Q: What does HSE06 ΔSCF on r2SCAN+rVV10 geometries give for an N atom (in C8H21HfN2; bonded to 2 C and Hf; one of 2 alike) of the adsorbed product of the step O-Hf(NEt2)3* → O-HfH(NEt2)2* + EtN=CHMe (earlier: Hf(NEt2)4 binds at O-H and loses NEt2 as HNEt2) on α-cristobalite SiO2(101) surface with 4.9 single silanol groups per nm² (coverage 0.61 per nm²) (remark: not checked against measurements; the product may have lower forms)?
A: The core-level N 1s binding-energy shift (relative to N bonded to 2 C and Hf in gaseous Hf(NEt2)4) is 0.16 eV.